{"compound": "Mg2CdZnO4", "space_group": "P4mm", "method": "SevenNet-l3i5 (machine-learned potential)", "bulk elastic modulus [GPa]": 129}
{"compound": "Ga4PSb3", "space_group": "P-43m", "method": "PET-MAD-S 1.6 (machine-learned potential)", "bulk elastic modulus [GPa]": 54}
{"compound": "TiNb4CN4", "space_group": "C2/m", "method": "PET-OMat-S (machine-learned potential)", "bulk elastic modulus [GPa]": 265}
{"compound": "GeTaCSn", "space_group": "Pmm2", "method": "PET-OMat-S (machine-learned potential)", "remark": "doubtful: it relaxed to a cell whose proportions differ from the given one's by over 8%", "bulk elastic modulus [GPa]": 69}
{"compound": "Li2TaPO6", "space_group": "P4/m", "method": "SevenNet-l3i5 (machine-learned potential)", "bulk elastic modulus [GPa]": 169}
{"compound": "zinc-blende GaN", "space_group": "F-43m", "method": "GGA-PBEsol", "bulk elastic modulus [GPa]": 200, "observed": "GaN (wurtzite, P63mc): bulk modulus = 187 GPa (bulk material, high-pressure X-ray diffraction)"}
{"compound": "Janus SnSSe", "method": "r2SCAN+D3(BJ)-ATM", "bulk elastic modulus [GPa]": 32}
{"compound": "AlP", "space_group": "R-3m", "method": "PBE+D3(BJ)", "bulk elastic modulus [GPa]": 80, "observed": "AlP (F-43m): bulk modulus = 95 GPa"}